First-principles data

We ran r2SCAN on the (011) surface of BaAuSn in Imm2 and found that its surface formation energy is 0.5 J m⁻².